Computed values

| compound | space group | theory | result |
|---|---|---|---|
| TaRu3 | Pm-3m | PBEsol | bulk elastic modulus 306 GPa |
| tetragonal BaZnAsF | P4/nmm | r²SCAN+rVV10 | net magnetization 0.0 Bohr magnetons per atom |